{"compound": "Cs3KRe2N6", "space_group": "Cmc21", "method": "r²SCAN", "r2SCAN electronic dielectric constant": 4.24}